According to Boltzmann transport at a constant relaxation time (r2SCAN's bands fitted to HSE06's, with spin-orbit coupling), Pb7Bi4Te11Se2 (P-1) (temperature: 600, bands: hse06, doping: 19) has a S (n_e = 10¹⁹ cm⁻³, T = 600 K, constant τ) of -348 μV/K, an electron conductivity effective mass at 600 K and a carrier concentration of 10¹⁹ cm⁻³ of 0.27 m_0, a N_v*K* (n-type, 10¹⁹ cm⁻³, 600 K) of 4.7, a (S²σ)_max for electron doping (CRTA, τ = 10 fs, T = 600 K) of 27.9 μW/(cm K²), a best-axis power factor S²σ at optimal electron doping at 600 K for a relaxation time of 10 fs of 34.7 μW/(cm K²) and a ratio of the maximum n-type power factor along the best axis to the worst-axis power factor at the same carrier concentration and 600 K of 1.5. According to r2SCAN with the gap of HSE06, with independent particles, orthorhombic GeN2Zn has a thin-film extinction coefficient (k) at λ = 193 nm of 0.66 and a film refractive index at 193 nm of 2.92. According to anisotropic Eliashberg theory in r2SCAN, Na2LiMgB6C6 (R3) has a Tc within anisotropic Migdal-Eliashberg theory at the r2SCAN level of 51.5 K. At the r²SCAN level, AlPRu2 (P2_1) shows a G-modulus of 99 GPa and a Young's modulus E of 254 GPa. At the phonons at Γ and the response to a field (r2SCAN) level, marcasite-type RuTe2 (Pnnm) (temperature: 900, bands: hse06, carriers: electrons, doping: 19) shows a total (electronic + ionic) dielectric constant passed to AMSET of 24.0 and an effective polar optical phonon energy ħω_po of 29 meV. According to r2SCAN+rVV10, SSn2Te (Pmc2_1) has a total magnetic moment per atom of 0.00 μB per atom. At the r²SCAN level, La9Ce3N13 (R3) shows a total magnetic moment per atom of 0.00 μB per atom. According to HSE06, Hf2In6Li6Ni8Pb2TiZr5 (Cm) has a calculated band gap of 0.63 eV. At the r²SCAN level, TlCuCd2Sb2Se2S4 (I-42m) shows a G-modulus of 14 GPa and a Young's modulus E of 35 GPa. At the r2SCAN, of the electrons alone, at long wavelengths level, B5Be6CsNa2O15 (C2) shows a birefringence of 0.045 and a RI of 1.554. According to r²SCAN, Ca4LaBiTa2O12 (R3) has a D_calc of 6.30 g/cm3, an energy above the convex hull of competing phases of 40 meV per atom and a crystal binding energy relative to isolated atoms of 6.33 eV/atom. At the r2SCAN+rVV10 level, Mg3O4Zn (Cm) shows a total magnetic moment per atom of 0.00 μB per atom. According to HSE06, Be2S4Si (I-4) has a calculated band gap of 3.54 eV. At the r²SCAN level, Ba2Mg17 (R-3m) shows a mean imaginary relative permittivity ε″ due to interband transitions in the 800–2500 nm range of 52.1, an average C_abs/V of a small sphere in water (λ = 700–1350 nm) of 3.0 μm² per μm³ and an average C_abs/V of a small sphere in water (λ = 400–700 nm) of 11.9 μm² per μm³. At the r2SCAN+rVV10 level, CaLi2Sn2Te4 (R-3m) shows a bulk modulus B_0 of 39 GPa. At the r²SCAN level, GaO (Pbca) shows a D_calc of 4.97 g/cm3, an energy above the convex hull of competing phases of -30 meV per atom and a crystal binding energy relative to isolated atoms of 4.61 eV/atom. According to r2SCANh, of the electrons alone, at long wavelengths, NaNbO3 (R-3) has a birefringence of 0.363 and a RI of 1.896. At the r2SCAN+rVV10 level, Bi2InK3S6 (R3m) shows a formation enthalpy of -0.92 eV/atom. According to phonons at Γ and the response to a field (r2SCAN+rVV10), Cs2NaPt3IrTe6 (R-3m) (temperature: 300, bands: hse06, carriers: holes, doping: 19) has a total (electronic + ionic) dielectric constant passed to AMSET of 12.0 and an effective polar optical phonon energy ħω_po of 12 meV. At the HSE06 level, perovskite BaO3Sn shows a calculated band gap of 2.61 eV. Experimentally, BaO3Sn (Pm-3m) has a band gap of 3.1 eV (perovskite). According to optB86b-vdW, ThSbI (Pmmn) has a D_calc of 6.58 g/cm3 and an energy above the convex hull of competing phases of 230 meV per atom. According to r²SCAN, PSn (I4/mmm) has a V/N of 23.3 Å³ per atom. According to r²SCAN, a (101)-oriented surface of CoGePa (Pnma) (spin polarization neglected) has a specific surface energy of 1.46 J/m². At the r²SCAN level, Ge2O6Sn (P321) shows a bulk modulus B_0 of 235 GPa. According to HSE06, MnN2Si (I-42d) (temperature: 300) has a relative contribution of four-phonon processes to the scattering of heat-carrying modes at room temperature, from the Boltzmann transport equation with HSE06 of 3.7 % and a HSE06 BTE mean free path Λ_50 at 50% thermal conductivity accumulation at room temperature of 422.4 nm. According to r²SCAN, a (10-17)-oriented surface of O12Sr4Ta3V (R-3) has a specific surface energy of 1.24 J/m². At the r²SCAN level, NaNpO6Sb (P312) shows a D_calc of 6.17 g/cm3, an energy above the convex hull of competing phases of 138 meV per atom and a crystal binding energy relative to isolated atoms of 4.96 eV/atom. At the r2SCAN+rVV10 level, Ag2HgSiTe4 (I-42m) shows a D_calc of 6.40 g/cm3, an energy above the convex hull of competing phases of 15 meV per atom and a crystal binding energy relative to isolated atoms of 2.84 eV/atom. According to r2SCAN+rVV10, Cs4BeBiAs (P21/m) (temperature: 300) has a lattice contribution to the thermal conductivity at room temperature, maximized over direction (Boltzmann equation, r2SCAN functional) of 0.46 W/m-K, an isotopically pure average lattice thermal conductivity at room temperature (r2SCAN, BTE) of 0.45 W/m-K, a Γ_4ph/Γ_total of heat-carrying phonons at room temperature (r2SCAN, BTE) of 14.7 %, a phonon mean-free-path at a normalised accumulated thermal conductivity of 0.5 at room temperature (Peierls–Boltzmann equation, r²SCAN) of 17.8 nm, a lattice thermal conductivity κ_a at room temperature from r2SCAN BTE calculations of 0.44 W/m-K and a κ_lat,b (300 K, BTE, r2SCAN) of 0.45 W/m-K. At the HSE06 level, Be2GeS4 (I-4) shows a calculated band gap of 2.93 eV. According to r²SCAN, CHf6N5 (C2/m) has a D_calc of 13.58 g/cm3, an energy above the convex hull of competing phases of 11 meV per atom, a crystal binding energy relative to isolated atoms of 7.60 eV/atom and a total DOS at the Fermi energy of 0.25 per eV per atom. According to HSE06, As2Ca2Hg (Cmc2_1) has a formation enthalpy of -0.96 eV/atom.